- (11-20) α-germanium monotelluride surface, 8.4 Å film: PET-MAD-S 1.6 (machine-learned potential) surface energy per unit area 0.27 J/m²
- orthorhombic Ta3Zr3Sn2 (Pmm2, orthorhombic): GGA-PBEsol formation energy per atom -0.18 eV per atom
- tetragonal Cs2Li2Br3Cl (P4mm, tetragonal): PET-OMat-S (machine-learned potential) VRH shear modulus G 5.55 GPa, VRH-averaged elastic modulus E 14.74 GPa, frequency of the highest optical mode at Γ in the computed cell 363.2 cm⁻¹, mixing energy relative to CsLiBr2 and CsLiCl2 in the P4/nmm structure 6.573 meV/atom, isotropic Poisson ratio (VRH) 0.327
- (11-20) rhombohedral ordered Hg0.8Zn0.2Se surface (R3m, rhombohedral), 6.4 Å film: RPBE IP 5.11 eV
- (1 0 0) orthorhombic CoPd surface (Pmmn, orthorhombic), 5.3 Å film: GGA-PBEsol magnetic moment 1.13 μB per atom
- Zr3C2 (R-3c), (0001) surface, 10.7 Å film: r²SCAN mean nearest-neighbor separation 2.261 Å, geometric slab thickness excluding atomic radii 7.863 Å, shortest nearest-neighbor distance 2.205 Å
- trigonal HfTi2NbN4 (P3m1, trigonal), Zr at the Ti position (site 1 of 2), 1 in 8: GGA-PBE a 3.024 Å, unit-cell parameter c 10.70 Å, mean dopant-site bond length (CN = 6) 2.223 Å, lattice volume change on a per-atom basis 1.583 %
- tetragonal HfTi2N3 (I4/mmm, tetragonal): GGA-PBEsol average volume per atom 10.1 A^3/atom
- monoclinic PbCd5Se3S2Te (Cm, monoclinic): GGA-PBE formation energy per atom -0.55 eV per atom
- (1 0 0) orthorhombic ordered Hf0.5Zr0.5O2 surface (Pmmn, orthorhombic), 7.1 Å film: rev-vdW-DF2 conduction band minimum below the vacuum level 2.66 eV
- trigonal RhAsI (P3m1, trigonal), two-dimensional (2D) nanosheet, 3 layers: PBE+D3(BJ) (remark: doubtful) work function φ 4.57 eV
- rhombohedral Zr2CO (R-3m, rhombohedral), neutral missing C atom, 28-atom cell, from the pure elements: MACE-MPA-0 (machine-learned potential) defect formation enthalpy ΔHf 2.65 eV
- (11-20) rhombohedral Mg2BeCd2Te5 surface (R3m, rhombohedral), 6.8 Å film: GGA-PBE calculated direct gap Eg,dir 1.899 eV
- rhombohedral Ti2CO (R-3m, rhombohedral): MACE-MPA-0 (machine-learned potential) (remark: without LO-TO splitting) highest optical phonon frequency at Γ 556 cm⁻¹
- InGaO3 (R-3): GGA-PBE (remark: doubtful: it includes the strain energy of another functional's geometry) formation energy per atom -1.60 eV per atom
- tetragonal InSc2AlN4 (P-4m2, tetragonal), neutral missing Al atom, 32-atom cell: r²SCAN total magnetic moment per cell 0.999 μB, largest local spin magnetic moment μ_spin 0.171 μB